Computed values

In$_{2}$AsP in I-42d, #122; r2SCAN+rVV10; lattice thermal conductivity κ$_{a}$ at 300 K from r2SCAN BTE calculations: 35.56 W/(m K); b-axis lattice thermal conductivity at 300 K from the Boltzmann transport equation with r2SCAN: 35.56 W/(m K); lattice thermal conductivity κ$_{L}$ in the c direction at 300 K from the phonon BTE with the r2SCAN functional: 33.79 W/(m K); Λ$_{50}$ at 300 K (phonon BTE, r2SCAN): 845.6 nm; κ$_{L}$ (avg., isotopically pure, 300 K, r2SCAN-BTE): 35.06 W/(m K); Γ$_{4ph}$/Γ$_{total}$ of heat-carrying phonons at 300 K (r2SCAN, BTE): 34.6 %
ErOBr in P4/nmm; r2SCAN+rVV10; lattice thermal conductivity κ$_{a}$ at 300 K from r2SCAN BTE calculations: 9.58 W/(m K); b-axis lattice thermal conductivity at 300 K from the Boltzmann transport equation with r2SCAN: 9.58 W/(m K); lattice thermal conductivity κ$_{L}$ in the c direction at 300 K from the phonon BTE with the r2SCAN functional: 0.90 W/(m K); Λ$_{50}$ at 300 K (phonon BTE, r2SCAN): 14.4 nm; κ$_{L}$ (avg., isotopically pure, 300 K, r2SCAN-BTE): 6.75 W/(m K); Γ$_{4ph}$/Γ$_{total}$ of heat-carrying phonons at 300 K (r2SCAN, BTE): 13.7 %
OsGe in P2$_{1}$3, #198; r2SCAN meta-GGA; lattice thermal conductivity κ$_{a}$ at 300 K from r2SCAN BTE calculations: 9.03 W/(m K); b-axis lattice thermal conductivity at 300 K from the Boltzmann transport equation with r2SCAN: 9.03 W/(m K); lattice thermal conductivity κ$_{L}$ in the c direction at 300 K from the phonon BTE with the r2SCAN functional: 9.03 W/(m K); Λ$_{50}$ at 300 K (phonon BTE, r2SCAN): 43.3 nm; κ$_{L}$ (avg., isotopically pure, 300 K, r2SCAN-BTE): 9.18 W/(m K); Γ$_{4ph}$/Γ$_{total}$ of heat-carrying phonons at 300 K (r2SCAN, BTE): 4.6 %
alpha-FeF$_{3}$; r2SCAN+rVV10 (remark: without scattering by spins); lattice thermal conductivity κ$_{a}$ at 300 K from r2SCAN BTE calculations: 6.48 W/(m K); b-axis lattice thermal conductivity at 300 K from the Boltzmann transport equation with r2SCAN: 6.48 W/(m K); lattice thermal conductivity κ$_{L}$ in the c direction at 300 K from the phonon BTE with the r2SCAN functional: 10.13 W/(m K); κ$_{L}$ (avg., isotopically pure, 300 K, r2SCAN-BTE): 7.71 W/(m K); LTC in the direction of easiest heat flow at 300 K from the phonon Boltzmann equation at the r2SCAN level: 10.13 W/(m K)
Al$_{2}$CS in I-42d, #122; r2SCAN+rVV10; lattice thermal conductivity κ$_{a}$ at 300 K from r2SCAN BTE calculations: 63.49 W/(m K); b-axis lattice thermal conductivity at 300 K from the Boltzmann transport equation with r2SCAN: 63.49 W/(m K); lattice thermal conductivity κ$_{L}$ in the c direction at 300 K from the phonon BTE with the r2SCAN functional: 70.84 W/(m K); Λ$_{50}$ at 300 K (phonon BTE, r2SCAN): 133.3 nm; κ$_{L}$ (avg., isotopically pure, 300 K, r2SCAN-BTE): 67.13 W/(m K); Γ$_{4ph}$/Γ$_{total}$ of heat-carrying phonons at 300 K (r2SCAN, BTE): 5.2 %
CuIn$_{3}$Se$_{5}$ in P1, #1; r2SCAN meta-GGA; lattice thermal conductivity κ$_{a}$ at 300 K from r2SCAN BTE calculations: 2.91 W/(m K); b-axis lattice thermal conductivity at 300 K from the Boltzmann transport equation with r2SCAN: 3.20 W/(m K); lattice thermal conductivity κ$_{L}$ in the c direction at 300 K from the phonon BTE with the r2SCAN functional: 3.43 W/(m K); Λ$_{50}$ at 300 K (phonon BTE, r2SCAN): 84.3 nm; κ$_{L}$ (avg., isotopically pure, 300 K, r2SCAN-BTE): 3.13 W/(m K); Γ$_{4ph}$/Γ$_{total}$ of heat-carrying phonons at 300 K (r2SCAN, BTE): 12.8 %
CaLu$_{2}$O$_{4}$ in Pnma, #62; r2SCAN meta-GGA; lattice thermal conductivity κ$_{a}$ at 300 K from r2SCAN BTE calculations: 2.04 W/(m K); b-axis lattice thermal conductivity at 300 K from the Boltzmann transport equation with r2SCAN: 5.26 W/(m K); lattice thermal conductivity κ$_{L}$ in the c direction at 300 K from the phonon BTE with the r2SCAN functional: 2.02 W/(m K); Λ$_{50}$ at 300 K (phonon BTE, r2SCAN): 13.9 nm; κ$_{L}$ (avg., isotopically pure, 300 K, r2SCAN-BTE): 3.12 W/(m K); Γ$_{4ph}$/Γ$_{total}$ of heat-carrying phonons at 300 K (r2SCAN, BTE): 13.6 %
CaAs$_{2}$P in P-1, #2; r2SCAN+rVV10 (remark: without scattering by electrons); lattice thermal conductivity κ$_{a}$ at 300 K from r2SCAN BTE calculations: 2.82 W/(m K); b-axis lattice thermal conductivity at 300 K from the Boltzmann transport equation with r2SCAN: 3.38 W/(m K); lattice thermal conductivity κ$_{L}$ in the c direction at 300 K from the phonon BTE with the r2SCAN functional: 4.66 W/(m K); κ$_{L}$ (avg., isotopically pure, 300 K, r2SCAN-BTE): 3.52 W/(m K); LTC in the direction of easiest heat flow at 300 K from the phonon Boltzmann equation at the r2SCAN level: 4.72 W/(m K)